Calculated properties

* 4H-silicon carbide, copper replacing silicon (CuSi), 4H polytype, Si(h) site, q = -2, 1 unpaired electron, no phonon-carrier scattering, defect concentration 1×10²⁰ cm⁻³, directionally averaged: PBEsol (partly with r2SCAN force constants) + T-matrix and Boltzmann transport (remark: the same calculation in r2SCAN missed its lab check on dopants that give free carriers; leaves out scattering by the defect's spin or reorientation; rough, as its electronic state depends on the k-points; sensitive to a small gap between the defect's levels) lattice thermal conductivity κ_L at 300 K in the mass-only approximation for defect scattering 247 W/m·K